Calculated properties

compound  symmetry  system  method  remark  surface energy [J/m2]
CuGaSi2As4(103) surface  I-4, #82  -  r2SCAN+rVV10  -  1.0
Ta3C(011) surface  Immm, #71  -  r2SCAN+rVV10  -  3.3
Ga2Se5(010) surface  P21212, #18  -  r2SCAN  -  0.1
L12 LaSn3(211) surface  -  -  r2SCAN  -  0.6
AgNbO3(02-21) surface  R3c, #161  -  r2SCAN  -  0.9
OsGe2  C2/m  (110) surface  r2SCAN  -  1.4
MgAlSiP3  Cm  (312) surface  r2SCAN  -  0.9
CdGe8S(0001) surface  R3m, #160  -  r2SCAN  may be polar  0.8
Ga2TeSe2(110) surface  Imm2, #44  -  r2SCAN+rVV10  -  0.4
Pd5Cu2In2(100) surface  Cmmm, #65  -  r2SCAN  -  1.4
magnesiochromite (MgCr2O4)  -  (310) surface plane  r2SCAN  may be polar  2.0
Mg2Cu2SnGe(001) surface  P-4m2, #115  -  r2SCAN+rVV10  -  1.2
Ga2TaNb3O12(010) surface  Cmmm, #65  -  r2SCAN  -  0.9
KFeAlH6(100) surface  C2/m, #12  without spin polarization  r2SCAN+rVV10  -  0.2
Ca2Cu9Zn8(11-23) surface  R-3m, #166  -  r2SCAN  -  1.2
NaAlAs4(102) surface  Pnma, #62  -  r2SCAN+rVV10  -  0.8
Be3AlTi4N7  P3m1  (01-12) surface  r2SCAN  -  2.0
K2Cu3Se3(132) surface  Cmcm, #63  -  r2SCAN+rVV10  -  0.3
WRu3(10-13) surface  P63/mmc, #194  -  r2SCAN  -  2.9
OsTe3(103) surface  Pnnm, #58  -  r2SCAN+rVV10  -  0.7
NaTaNb2O5F6(001) surface  C2/c, #15  -  r2SCAN  -  0.2
MgAl4Ti5N10  P3m1  (0001) surface  r2SCAN  -  1.9
Tl3BiF6(001) surface  P21/c, #14  -  r2SCAN  -  0.1
RbPrZnS3(013) surface  Pnma, #62  -  r2SCAN+rVV10  -  0.6
YNiAlSi(001) surface  Cmcm, #63  without spin polarization  r2SCAN  -  1.5
Cd2Ge2As3P(001) surface  C2, #5  -  r2SCAN+rVV10  -  0.8
BeAlB(110) surface  F-43m, #216  -  r2SCAN  -  1.9
AgGaHfS4(101) surface  Imma, #74  -  r2SCAN+rVV10  -  0.4
Li2Zr3N4  R-3m  (11-20) surface  r2SCAN  -  1.3
NiIr3(221) surface  Pm-3m, #221  -  r2SCAN  -  2.5
NaSc3S4(01-15) surface  R-3m, #166  -  r2SCAN+rVV10  -  0.8
ZrTl3  I4/mmm  (112) surface  r2SCAN+rVV10  perhaps lowered by a distortion  0.8